First-principles data

pristine (010) face of beta-Ga2O3, band of the Mo-O stretch of O bonded to Mo (one mode per cell) at the reacting site after the step MoO2Cl2 → MoO2Cl* + Cl*, 1.4 nm² per periodic cell
functional: rev-vdW-DF2
remark: other bonds also changed, which the equation doesn't show; the product may have lower forms
avg. bond length (stretching bonds): 1.684 Å

chlorine incorporated in place of oxygen in an amorphous oxide of In, Ga and Zn in the atomic ratio 3:2:1, at an O site with original Ga–O bonds of 1.88 and 1.89 Å and In–O bonds of 2.25 and 2.29 Å
functional: DFT (r2SCAN)
remark: a learned potential made the glass; not checked against measurements; one site in one model; includes a lasting rearrangement of the glass
Fermi level, counted upwards from the conduction band minimum, at which the ion takes two electrons and parts into a neutral O vacancy and a distant ion (charge +1): 0.82 eV

GaN(10-10) with each topmost Ga capped by one NH2 and each topmost N by one H, etch step *Ga + *NH2 + HCl(g) → *Ga-Cl + NH3(g) (HCl turning NH2 into NH3; once the site has reacted with 1 HCl), A_cell = 0.99 nm²
functional: HSE06-D3(BJ)//r2SCAN+rVV10
remark: includes the relief of any strain from the step before; other bonds change too
calculated post-step slab gap (thin slab, incl. surface states, free of gaseous products): 3.02 eV
highest occupied energy level of the slab relative to vacuum after the reaction step and removal of any gaseous product: -7.00 eV
vacuum-referenced energy of the slab's lowest unoccupied state after reaction and desorption of any volatile product: -3.98 eV

exchange reaction HfH2(CH3O)2(g) + AlH3(g) → HfH3(CH3O)(g) + AlH2(CH3O)(g)
functional: ωB97M-V//ωB97X-D3(BJ)
Eckart-barrier tunneling enhancement factor at the highest saddle point at 100 °C: 1
Eckart-barrier tunneling enhancement factor at the highest saddle point at 200 °C: 1
Eckart-barrier tunneling enhancement factor at the highest saddle point at 300 °C: 1
Eckart-barrier tunneling enhancement factor at the highest saddle point at 400 °C: 1

a-InGaO (In:Ga = 3:1), O atom (bonded to 4 In; 3.83 Å from the defect) at interstitial H (charge -1; as a hydroxyl; nearest metals Ga at 2.3 Å, In at 2.4 Å, Ga at 2.6 Å, In at 2.6 Å and In at 3.4 Å)
functional: LAK on r2SCAN geometries
remark: such values missed their lab check; a learned potential made the glass; it may ionize in a larger cell; metals trap two of the electrons, and in HSE06 such forms are almost never as stable as charge +1
¹⁷O NMR quadrupolar coupling parameter C_Q: 1.69 MHz

OH/H2O-terminated AlN(0001) (3:1, one adsorbate on each top Al atom), N atom (in C8H26HfN4; bonded to 2 C and Hf; one of 2 alike) of reacted Hf(NMe2)4 (turned into C8H26HfN4 (with H2 from the slab, on O)), adsorbed at an areal density of 1.00/nm²
functional: r2SCAN ΔSCF on r2SCAN+rVV10 geometries
remark: its lab check passed, but had no case like this; the slab has an unscreened polarization field; the surface is metastable, as it has a lower form; other products may be lower
final-state (screening) contribution to the N 1s binding energy shift from the substrate line: 0.52 eV

VN [P-6m2], Al migration by the vacancy mechanism, starting from Al on N's site and a vacancy of N, whose lowest pair has Al moved to V's site
functional: RPBE on r2SCAN geometries
remark: not checked against measurements; a structure wasn't relaxed in its final electronic state; an upper bound; activation energies built on it missed their lab check
migration energy in the (001) plane: 2.75 eV
Em (3D), upper bound: 2.99 eV
energy of the highest solute–vacancy exchange transition state above the lowest-energy solute–vacancy pair: 1.77 eV

alpha-cristobalite SiO2 (101) surface carrying 4.9 × 10¹⁴ single silanols/cm², band of the torsion of NH2 bonded to Hf (mixed with the bend of OH bonded to Hf and Si; one mode per cell) at the reacting site after the step O-HfBr3* + NH3 → O-HfBr2(NH2)* + HBr (earlier: HfBr4 binds at O-H and loses Br as HBr), 1.6 nm² per periodic cell
functional: rev-vdW-DF2
remark: such values missed their lab check in r2SCAN+rVV10; the product may have lower forms; less sure, as it couples to atoms that were held
ω_harm: 412 cm-1

one V atom on free-standing monolayer 1T-PtS2 with two S vacancies, one in each face and as close as they can be
functional: rev-vdW-DF2 on r2SCAN+rVV10 geometries
remark: not checked against measurements; may not be converged; the empty opening is metastable; a trap on the path costs more to leave
through-sheet diffusion barrier from where the atom lands: 0.51 eV

the gas-phase dissociative ionization e⁻ + SnCl2(NMe2) → SnCl(NMe2) + Cl⁺ + 2 e⁻
functional: CCSD(T)//ωB97X-D3(BJ)
remark: not checked against measurements
thermodynamic threshold (T = 0 K): 14.97 eV

gaseous RuOBr3, name: tribromooxoruthenium
functional: binary-encounter-Bethe (BEB) theory on Hartree-Fock orbitals with an ωB97M-V threshold
remark: not checked against measurements
total electron ionization cross section at 10 eV: 0.0203 Å²
total electron ionization cross section at 12 eV: 0.390 Å²

normal-density amorphous SiO2 prepared by bond switching with a single Ir interstitial, 0 charge state, average over supercells
functional: HSE06 on r2SCAN geometries
remark: not checked against measurements; the glass is a bond-switching model
migration barrier over 10 Å from the lowest-energy site: 2.13 eV

reaction Al(N(CH3)2)I* → AlI* + N(CH3)2* on Al/Cu-terminated θ-CuAl2(101)
functional: rev-vdW-DF2
remark: this method missed its lab check
forward barrier Ea,fwd, referenced to the adsorbed reactant: 0.66 eV

In-N bond breaking by H3PO4(aq) in InN modeled as an In(OH)F(H2O)-NHIn(OH)2(H2O) cluster, 3 additional explicit H₂O, etchant at 1 mol L⁻¹, path starting with binding of the new group at the metal center
functional: ωB97M-V/C-PCM//B3LYP-D4
remark: this method missed its lab check; includes the metal's uptake of water; the metal may hold too few waters; forms with a further bridge, which can be much lower, were left out
ΔG of the reactant complex vs. separated reactants (25 °C): -90.5 kJ/mol
free energy of the In–O bond-forming transition state TS1 relative to the isolated reactants at 25 °C: -78.5 kJ/mol
Gibbs free energy of the intermediate (bond intact, new non-water ligand on the metal) relative to the separated reactants at 25 °C: -115.9 kJ/mol
ΔG(separated reactants → TS2) for In–N bond cleavage with transfer of hydrogen at 25 °C: -50.1 kJ/mol
relative Gibbs energy of the post-reaction complex (25 °C, separated reactants as zero): -136.0 kJ/mol

Ni2Si (dinickel silicide) [Pnma], freestanding 1.75 nm (001) film, 30 atomic planes, Ni termination top and bottom, bulk-truncated d12(Ni–Si) = 0.64 Å, 300 K, I ∥ [100]
functional: PBEsol on rescaled r2SCAN geometries
remark: not checked against measurements
ballistic conductance per unit width: 10.6 G₀/nm
area-normalized ballistic conductance: 0.467 ×10¹⁵ S/m²
Sharvin conductance per unit area relative to the bulk value: 0.681
conductivity normalised by its bulk value at the same constant τ: 0.514

Al (aluminium) [Fm-3m], H–vacancy complex (H_i–V_Al)
functional: DFT (PBEsol)
remark: not checked against measurements
site energy of H relative to its most favourable site, E_f − E_f,min: 0.43 eV

protonolysis reaction PtCl2(CO)2(g) + CH3SH(g) → Pt(CH3S)Cl(CO)2(g) + HCl(g)
functional: ωB97X-D3(BJ)
298 K reaction entropy at 1 bar: -23.4 J/(mol K)
zero-point energy correction to the reaction enthalpy: -3.3 kJ/mol

p(2×2) buckled-dimer reconstruction of clean Ge(100), band of the skeletal bend at N bonded to two C, Ge and Hf (mixed with the skeletal bend at Ge bonded to three Ge and N; skeletal bend at CH2 bonded to C and N; the 3rd highest in wavenumber of 3 such; one mode per cell) at the reacting site after the step Hf(NEtMe)4 → Hf(NEtMe)3* + NEtMe*, 1.3 nm² per periodic cell
functional: r2SCAN+rVV10
remark: the product may have lower forms
contrib. of named motion to band: 24 %

reaction AlCl3* → AlCl2* + Cl* on Al-terminated γ-TiAl(110) precovered with 6.6 I per nm², slab cell with a surface area of 1.37 nm²
functional: rev-vdW-DF2
remark: this method missed its lab check on clean surfaces' barriers; the surface itself rearranges; the barrier may be far too high, as the path may not begin at the reactant's lowest pose; may include a further rebuilding of the surface
forward barrier Ea,fwd, referenced to the adsorbed reactant: 0.87 eV

vitreous MgSiO3, one He atom
functional: transition-state theory on PBE0-D3(BJ) on r2SCAN+rVV10 geometries
remark: not checked against measurements; a learned potential made the glass; uncertain by an order of magnitude or more; a real film may be far more permeable
lg P at 25 °C (permeability P in mol/(m·s·Pa), dilute permeant, median over 5 cells): -31.0
lg P at 200 °C (permeability P in mol/(m·s·Pa), dilute permeant, median over 5 cells): -24.5
lg P at 400 °C (permeability P in mol/(m·s·Pa), dilute permeant, median over 5 cells): -21.2
lg P at 900 °C (permeability P in mol/(m·s·Pa), dilute permeant, median over 5 cells): -17.9

the reaction Sc(MeCp)3* + H* → Sc(MeCp)2* + MeCpH* on Sc/Si-terminated ScSi(010) (axes c < a < b), MeCpH: 1-methylcyclopentadiene
functional: harmonic transition-state theory on rev-vdW-DF2
remark: this method missed its lab check on barriers; an adsorbed state has a lower form, perhaps behind a barrier; the saddle is only one stage's, and another may be higher; DFT didn't follow the whole path
log₁₀(k1/s⁻¹), forward step, per site with θ = 1 for each adsorbed reactant, T = 200 °C: 1.4
log₁₀(k1/s⁻¹), forward step, per site with θ = 1 for each adsorbed reactant, T = 300 °C: 3.4
log₁₀(k1/s⁻¹), forward step, per site with θ = 1 for each adsorbed reactant, T = 400 °C: 4.9

amorphous Ga-Zn oxide (Ga:Zn = 5:1), O atom (bonded to 3 Ga; 2.61 Å from the defect) (the lower in coupling of 2 such) at an O vacancy holding two H (charge +2; as one H on metal and a hydroxyl; the missing O was bonded to 3 Ga; nearest metals Ga at 1.9 Å, Ga at 2.0 Å, Ga at 2.1 Å, Zn at 3.0 Å and Ga at 3.1 Å)
functional: HSE06 on r2SCAN geometries
remark: such values missed their lab check; a learned potential made the glass
¹⁷O NMR quadrupolar coupling parameter C_Q: 5.12 MHz

elementary step cyclo[CH(CH2CH3)CH2CH2CH2CH2]_ads → cyclo[C(CH2CH3)CH2CH2CH2CH2]_ads + H_ads at the Al-terminated NiAl(100) surface
functional: rev-vdW-DF2
remark: further bonds break past the saddle
carbon-hydrogen distance in the activated complex (bond being broken): 2.20 Å
magnitude of the imaginary vibrational wavenumber at the saddle point, slab kept rigid: 43 cm-1
Bader charge on the adsorbate in the transition state (net): -0.74 e
zero-point energy contribution to the forward activation barrier: -0.25 eV

single Al atom adsorbed on monolayer 1T-HfSe2
functional: transition-state theory on r2SCAN+rVV10
remark: this method missed its lab check on barriers; may depend on the cell and k-mesh; only a scale, as the barrier is under 3 kT
jump rate per path along the easiest diffusion direction at 400 °C: 1.6e+11 s⁻¹

wurtzite GaN with Zn on 4.17% of the cation sites and Sn on 4.17% of the cation sites, stress-free, one quasi-random Ga44Zn2Sn2N48 cell, uniform polarization reversal through the layered hexagonal structure
functional: DFT (r2SCAN)
remark: the same calculation in r2SCAN+rVV10 missed its lab check; real films switch at far lower fields
intrinsic coercive field for forward switching, from the steepest slope of the energy path: 36.7 MV/cm
theoretical intrinsic coercivity from the steepest slope of the polarization-reversal path, backward: 36.5 MV/cm

WC (tungsten monocarbide) [P-6m2], WC structure, (0001) biaxial tension, equal in-plane strains, zero out-of-plane normal stress
functional: DFT (r2SCAN)
remark: not checked against measurements; in r2SCAN an instability sets in before the peak
ideal biaxial tensile strength σid (first peak in true stress): 72.6 GPa
biaxial ε_eng at σ_peak: 18 %
ideal strength normalized by the biaxial modulus: 0.079

Ta45Si30C25 in amorphous form, quenched from the melt, no thermal motion
functional: PBEsol + Kubo-Greenwood
remark: the same calculation in r2SCAN missed its lab check on glasses; some light atoms bonded to each other; a learned potential made the glass
residual resistivity: 185 micro-ohm cm

amorphous In-Ga-Zn oxide (In:Ga:Zn = 5:1:6), O atom (bonded to 1 In and 3 Zn; 2.68 Å from the defect) at interstitial H (charge +1; as a hydroxyl; nearest metals In at 2.6 Å, In at 2.6 Å, Zn at 2.7 Å, Zn at 2.7 Å and In at 3.0 Å)
functional: DFT (r2SCAN)
remark: not checked against measurements; a learned potential made the glass; without the cell's charged background, about 0.2 eV higher per unit of positive charge; with the core hole its sign may differ
initial-state O 1s core-level binding energy shift relative to the O average in the defect-free film: -0.07 eV
change in the atom's initial-state O 1s binding energy on introducing the defect: -0.20 eV

freestanding ZrO2 membrane with (001) faces and 6 cation layers, derived from the polar oIII polymorph (Pca2_1), polar along c, 1×2 in-plane supercell, 2 ion pairs adsorbed (OH⁻ on the positive side, H⁺ on the negative side), 1 substitutional barium on zirconium sites and 1 oxygen vacancy per 53 Å² supercell, dopants in the cation plane nearest the negative polar surface
functional: r2SCAN on r2SCAN+rVV10 geometries
remark: the same calculation in r2SCAN+rVV10 missed its lab check; includes a lasting rearrangement of the host
segregation energy of Ba from the film's middle, negative if favorable: -2.416 eV per Ba

hafnon (hafnium(IV) silicate), Al–Y complex (Al_Si–Y_Hf), charge -1, spin 1/2, about Cs symmetry, nucleus: Y with 8 O at 2.17 to 2.40 Å, part of the defect, 2.28 Å from the atom with the most spin
functional: hybrid DFT (HSE06)
remark: the isotropic part lacks core polarization
⁸⁹Y HFC principal value (smallest in magnitude): 4.28 MHz
⁸⁹Y HFC principal value (middle in magnitude): 4.47 MHz
⁸⁹Y hyperfine A-tensor eigenvalue of largest magnitude: 5.05 MHz

C [Fd-3m], Ge on C's site next to a vacancy of C, charge +1, spin 1/2, about C2h symmetry, nucleus: C with 3 C at 1.51 to 1.53 Å and 1 Ge at 2.02 Å, with the most spin, mean of 2 alike
functional: r2SCAN on HSE06 geometries
remark: in a test radical the isotropic part was over 25% off the all-electron value
¹³C isotropic hyperfine parameter a_iso: 88.6 MHz
¹³C anisotropic hyperfine parameter b (A∥ = a + 2b): 25.4 MHz

4H-SiC [P63mc], Al on Si's site next to Be on Si's site, 4H polytype, charge 0, spin 1/2, on the hexagonal site of Si and the quasi-cubic site of Si, about Cs symmetry, nucleus: Be with 2 C at 1.74 to 1.80 Å, part of the defect, 2.08 Å from the atom with the most spin
functional: hybrid DFT (HSE06)
remark: the ground state is unsure; may be spin-contaminated
p-projected spin magnetization within the atom's PAW sphere: 0.058 electrons